- monoclinic Ge$_{3}$NbSiTi [C2, monoclinic], neutral Ge vacancy defect (next to 6 Ge, 2 Nb, 3 Si and 3 Ti), 36-atom supercell, referenced to the pure elements: PET-MAD-S 1.6 (machine-learned potential) defect formation enthalpy ΔH$_{f}$ 1.40 eV
- tetragonal AuCa$_{2}$Ga [P4/mmm, tetragonal], neutral Au-on-Ca antisite, 32-atom supercell, referenced to the pure elements: HSE06 (remark: doubtful: it includes the strain energy of another functional's geometry) defect formation enthalpy ΔH$_{f}$ 0.09 eV
- triclinic I$_{10}$RuY$_{6}$ [P$\bar{1}$, triclinic], neutral Y interstitial, 34-atom supercell, referenced to the pure elements: PBEsol defect formation enthalpy ΔH$_{f}$ 0.31 eV
- tetragonal CoFeNiPt [I$\bar{4}$m2, tetragonal], neutral Ni-on-Co antisite, 32-atom supercell, referenced to the pure elements: r2SCAN defect formation enthalpy ΔH$_{f}$ -0.09 eV
- tetragonal BaLaTe$_{2}$ [P4/mmm, tetragonal], neutral La vacancy defect, 32-atom supercell, referenced to the pure elements: HSE06 (remark: doubtful: it includes the strain energy of another functional's geometry) defect formation enthalpy ΔH$_{f}$ 1.25 eV
- rhombohedral AsGa$_{4}$P$_{3}$ [R3m, rhombohedral], neutral Ga vacancy defect (site 5 of 8), 48-atom supercell, referenced to the pure elements: LDA (remark: doubtful: it includes the strain energy of another functional's geometry) defect formation enthalpy ΔH$_{f}$ 4.45 eV
- hexagonal Au$_{2}$MgSc [P6$_{3}$/mmc, hexagonal], neutral Mg vacancy defect, 32-atom supercell, referenced to the pure elements: r2SCAN defect formation enthalpy ΔH$_{f}$ 1.75 eV
- tetragonal Au$_{5}$SbSi [P4/mmm, tetragonal], neutral Si interstitial, 28-atom supercell, referenced to the pure elements: HSE06 (remark: doubtful: it includes the strain energy of another functional's geometry) defect formation enthalpy ΔH$_{f}$ 2.37 eV
- Ti4C2SbP [P-6m2], neutral P vacancy, 32-atom cell, from the pure elements: r²SCAN+SOC defect formation enthalpy ΔH$_{f}$ 2.66 eV
- cubic Lu$_{4}$SSe$_{3}$ [Pm$\bar{3}$m, cubic], neutral Lu vacancy defect (next to 2 S and 4 Se), 32-atom supercell, referenced to the pure elements: r²SCAN+D4 defect formation enthalpy ΔH$_{f}$ -0.34 eV
- Y5Ag2In [I4/mcm], neutral In vacancy, 32-atom cell, from the pure elements: HSE06 (remark: doubtful: it includes the strain energy of another functional's geometry) defect formation enthalpy ΔH$_{f}$ 2.50 eV
- lithium aluminum diselenide (LiAlSe₂) [I-42d, No. 122], neutral vacancy on the Se sublattice, 32-atom cell, from the pure elements: PBEsol+D3(BJ) (remark: doubtful: it includes the strain energy of another functional's geometry) defect formation enthalpy ΔH$_{f}$ 3.51 eV